Computed values

Task: estimate the HSE06 result for the (001) surface of Mg2PdAu8 (C2/m) (6.2 Å film).
Answer: workfunction 4.69 eV

Q: What does revTPSS give for the barium hafnium zirconium fluoride Ba2HfZrF12 (C222, #21) (remark: doubtful: it includes the strain energy of another functional's geometry)?
A: The ΔHf is -3.85 eV/atom.

Q: What does r2SCAN give for Si-site Ge in cobalt aluminum silicide CoAl6Si2 (P31m, #157) (1 in 12)?
A: The DOS within ~0.4 eV of EF is 0.240 states/eV per atom.

Task: estimate the PET-OMat-S (machine-learned potential) result for the neutral Ni vacancy (next to 2 Fe, 8 Ni and 2 Pt) in FePtPdNi5 intermetallic (Pmmm, #47) (32-atom cell, from the pure elements).
Answer: formation energy 1.66 eV